Simulation summary

Within PET-MAD (a learned potential), oxygen on a monolayer of Zn on Pt(111) at -4.5% strain is found to have an energy of adsorption of oxygen at 1/4 ML surface coverage of -3.07 eV, an E_ads(O) from 1/4 to 1/2 ML of -2.48 eV, a differential O adsorption energy from 1/2 to 1 ML of -0.0805 eV and a perpendicular O–substrate stretch at θ = 1/4 ML of 414 cm-1.